Compound; Symmetry; Functional; Remark; Energy of mixing from PtAlO4 and NiAlO4 in the Pmmm structure [meV/atom]
nickel platinum aluminum oxide (NiPtAl2O8); Pmmm; GGA-PBEsol; doubtful: the cell and its end members may not have kept one structure; -13.75